amorphous In2O3 (a-In2O3), O atom (bonded to 4 In at 2.14 to 2.48 Å), pristine, quenched model 7
functional: LAK on r²SCAN geometries
remark: such values missed their lab check; a learned potential made the glass
quadrupole coupling C_Q of ¹⁷O: 4.98 MHz

amorphous In-Zn mixed oxide with a molar In-to-Zn ratio of 2:1, O atom (bonded to 2 In and 2 Zn at 1.98 to 2.27 Å), pristine, quenched model 4
functional: LAK on r²SCAN geometries
remark: such values missed their lab check; a learned potential made the glass; the sign means little, as η is near 1
quadrupole coupling C_Q of ¹⁷O: 2.44 MHz

amorphous multicomponent oxide with In, Ga and Zn cations in a mole ratio of 10:1:1, O atom (bonded to 3 In; 3.09 Å from the defect) at an O vacancy with one H 2.6 Å away (charge -1; as H on metal; the missing O was bonded to 3 In; the metals nearest to the vacant site are In at 1.9 Å, In at 2.2 Å, In at 2.3 Å, In at 2.9 Å and Zn at 3.2 Å)
functional: LAK on r²SCAN geometries
remark: such values missed their lab check; a learned potential made the glass; it may ionize in a larger cell; metals trap two of the electrons, and in HSE06 such forms are almost never as stable as charge +1
quadrupole coupling C_Q of ¹⁷O: 2.09 MHz

amorphous In-Ga-Zn oxide (In:Ga:Zn = 1:3:6), O atom (bonded to 2 In and 1 Zn; to 2 In and 2 Zn without the defect; 1.97 Å from the defect) at an O vacancy (charge +2; the missing O was bonded to 3 In and 1 Zn; nearest metals Zn at 2.4 Å, In at 2.4 Å, In at 2.5 Å, In at 2.7 Å and In at 2.9 Å)
functional: r2SCAN
remark: such values missed their lab check; a learned potential made the glass; includes a lasting rearrangement of the glass
quadrupole coupling C_Q of ¹⁷O: 3.71 MHz
field-gradient asymmetry η: 0.45

amorphous In-Ga mixed oxide with a molar In-to-Ga ratio of 1:2, O atom (bonded to 1 In and 2 Ga; 2.57 Å from the defect) at an O vacancy holding one H (charge -1; as H on metal; the missing O was bonded to 3 Ga; nearest metals Ga at 2.0 Å, Ga at 2.0 Å, Ga at 2.6 Å, In at 3.2 Å and Ga at 3.3 Å)
functional: HSE06 on r²SCAN geometries
remark: such values missed their lab check; a learned potential made the glass; metals trap two of the electrons, and in HSE06 such forms are almost never as stable as charge +1
quadrupole coupling C_Q of ¹⁷O: 5.62 MHz

amorphous In-Ga mixed oxide with a molar In-to-Ga ratio of 3:1, O atom (bonded to 4 In; 2.86 Å from the defect) at an O vacancy (charge +2; the missing O was bonded to 4 In; nearest metals In at 2.2 Å, In at 2.4 Å, In at 2.7 Å, In at 2.7 Å and In at 3.3 Å)
functional: LAK on r²SCAN geometries
remark: such values missed their lab check; a learned potential made the glass; includes a lasting rearrangement of the glass
quadrupole coupling C_Q of ¹⁷O: 1.62 MHz

amorphous Ga-Zn mixed oxide with a molar Ga-to-Zn ratio of 2:1, O atom (bonded to 1 Ga and 2 Zn; 2.68 Å from the defect) at an O vacancy with one H 3.4 Å away (charge +1; as H on metal; the missing O was bonded to 2 Ga and 1 Zn; the metals nearest to the vacant site are Ga at 1.7 Å, Ga at 2.0 Å, Zn at 2.1 Å, Ga at 3.3 Å and Zn at 3.4 Å)
functional: LAK on r²SCAN geometries
remark: such values missed their lab check; a learned potential made the glass
quadrupole coupling C_Q of ¹⁷O: 5.04 MHz

amorphous In-Ga mixed oxide with a molar In-to-Ga ratio of 1:5, O atom (bonded to 3 Ga at 1.87 to 1.88 Å), pristine, quenched model 4
functional: LAK on r²SCAN geometries
remark: such values missed their lab check; a learned potential made the glass
quadrupole coupling C_Q of ¹⁷O: 6.17 MHz